- the reaction Ru(C2H5)Cp(CO)2* + H* → Ru(C2H5)(CO)2* + CpH* on Ru(0001) precovered with 10.1 H per nm², 1.59 nm² cell: harmonic transition-state theory on r2SCAN+rVV10//rev-vdW-DF2 (remark: the same calculation in rev-vdW-DF2 missed its lab check on clean surfaces' barriers; the layer rearranges into a higher form than its reference, and a lower one may exist; the search may have missed a lower arrangement of the layer; a lower path, on which other bonds change too, may exist; only an estimate, as no saddle converged; may be too fast, as any rise to the separated fragments isn't counted) log10 of the forward reaction rate per site in s⁻¹ at unit coverages and 200 °C -12.1, log10 of the forward reaction rate per site in s⁻¹ at unit coverages and 300 °C -7.6, log10 of the forward reaction rate per site in s⁻¹ at unit coverages and 400 °C -4.4
- surface reaction CH3NH2_ads → CH3NH_ads + H_ads on single-crystal Mo(110): harmonic transition-state theory on RPBE//rev-vdW-DF2 log10 of the rate constant of the forward reaction in s⁻¹ at 200 °C 4.7, log10 of the rate constant of the forward reaction in s⁻¹ at 300 °C 6.1, log10 of the rate constant of the forward reaction in s⁻¹ at 400 °C 7.1, log10 of the reverse rate coefficient in s⁻¹ per surface site at 300 °C, for unit coverages of the reacting species 0.1, log10 of the reactive uptake coefficient per gas-surface collision at T = 300 °C -5.2